Computed values

formula	method	remark	ΔH_rxn at 298 K [kJ/mol]
gas-phase reaction WOBr2 → WOBr + Br	r2SCAN-D4//PBE0-D3(BJ)	not checked against measurements; a ground state's spin is unsure	394.9